First-principles data

Nd3NiGaSe7 (P63) by DFT-r2SCAN → elastic stiffness constant C11 84.6 GPa, elastic stiffness constant C12 28.1 GPa, elastic stiffness constant C13 41.5 GPa, elastic stiffness constant C33 82.5 GPa, elastic stiffness constant C44 29.0 GPa
orthorhombic RhAlCa2O5 (Cmc21, no. 36) by DFT-r2SCAN → elastic stiffness constant C11 291 GPa, elastic stiffness constant C12 89.5 GPa, elastic stiffness constant C13 57.4 GPa, elastic stiffness constant C22 354 GPa, elastic stiffness constant C23 98.1 GPa, elastic stiffness constant C33 126 GPa
orthorhombic Zn5Ni2La (Immm, no. 71) by DFT-r2SCAN → elastic stiffness constant C11 117 GPa, elastic stiffness constant C12 75.1 GPa, elastic stiffness constant C13 58.8 GPa, elastic stiffness constant C22 161 GPa, elastic stiffness constant C23 65.2 GPa, elastic stiffness constant C33 115 GPa
monoclinic GaInZnTe2S2 (C2, no. 5) by r2SCAN+rVV10 → elastic stiffness constant C44 31.7 GPa, elastic stiffness constant C55 15.0 GPa, elastic stiffness constant C66 27.8 GPa, elastic stiffness constant C15 -0.2 GPa, elastic stiffness constant C25 0.3 GPa, elastic stiffness constant C35 1.3 GPa
tetragonal AlPd6Hf (P4/mmm, no. 123) by DFT-r2SCAN → elastic stiffness constant C11 248 GPa, elastic stiffness constant C12 164 GPa, elastic stiffness constant C13 154 GPa, elastic stiffness constant C33 246 GPa, elastic stiffness constant C44 106 GPa, elastic stiffness constant C66 99.4 GPa
monoclinic Sn2Au3Ca (C2/m, no. 12) by DFT-r2SCAN → elastic stiffness constant C46 1.4 GPa
cubic SnFeNb (F-43m, no. 216) by DFT-r2SCAN → elastic stiffness constant C11 234 GPa, elastic stiffness constant C12 78.7 GPa, elastic stiffness constant C44 71.5 GPa
monoclinic beryllium diphosphide (C2/c, no. 15) by DFT-r2SCAN → elastic stiffness constant C11 176 GPa, elastic stiffness constant C12 52.4 GPa, elastic stiffness constant C13 55.3 GPa, elastic stiffness constant C22 176 GPa, elastic stiffness constant C23 55.2 GPa, elastic stiffness constant C33 174 GPa